Computed values

compound  space group  system  functional  remark  ionization potential (IP) [eV]
MgLaNO  Pca21  (100) surface, 8.5 Å film  DFT-HSE06  -  4.03
MgZnS2  I-42d  (110) face, 7.8 Å film  DFT-PBEsol  -  6.30
Pt2S3Se  -  neutral S-on-Se antisite in a sheet, 36-atom cell  DFT-PBEsol  doubtful  6.09
SrS  -  (001) slab, about 15 Å thick  DFT-PBEsol  -  4.58